Computed values

| crystal | case | theory | instantaneous Ek of H in the surface-normal direction at 2.22 fs [eV] | instantaneous Ek of H in the surface-normal direction at 5.36 fs [eV] | instantaneous Ek of H in the surface-normal direction at 10.44 fs [eV] | instantaneous Ek of H in the surface-normal direction at 18.03 fs [eV] |
|---|---|---|---|---|---|---|
| InP(100)-(2×2), ending in P dimers with one H each | recoil ejection of H from the surface, outward normal impulse on an outermost hydrogen atom bound to 1 surface phosphorus atom, recoil energy 3.532 eV, one trajectory in a 1.39 nm² simulation cell at 0 K | r²SCAN molecular dynamics | 2.27 | 0.86 | 0.34 | 0.17 |